r2SCAN meta-GGA run on tetragonal YFe5B2 in P4/mmm, no. 123 (remark: the magnetic order is undecided) finished: maximum atomic magnetic moment μ_max = 2.57 μ_B, saturation magnetic polarisation J_s = 0.30 T, magnitude of the spin polarisation of the Fermi-level density of states = 12 %, energy of the lowest non-ferromagnetic order relative to the ferromagnetic state = -3 meV per magnetic atom
r2SCAN meta-GGA run on Sc5Ga2Bi in I4/mcm finished: maximum atomic magnetic moment μ_max = 0.32 μ_B, saturation magnetic polarisation J_s = 0.13 T, magnitude of the spin polarisation of the Fermi-level density of states = 71 %, energy of the lowest non-ferromagnetic order relative to the ferromagnetic state = 9 meV per magnetic atom